Calculated properties

ordered Cs0.75Rb0.25Br in Cmmm, Te_Br center (next to 5 Cs and 1 Rb), substitution level 1/16
functional: r²SCAN
remark: doubtful: two programs disagree under PBEsol
largest atomic spin magnetic moment: 0.790 μB

Pr2O2Te (praseodymium oxytelluride) in I4/mmm, (101) slab, t_film = 3.8 Å
functional: r²SCAN
largest atomic spin magnetic moment: 1.863 μB

NiBiO4 in I41md, (110) surface, 4.7 Å film
functional: GGA-PBEsol
largest atomic spin magnetic moment: 0.629 μB

NiSe2O5 in C2/c
functional: r²SCAN+rVV10
largest atomic spin magnetic moment: 1.699 μB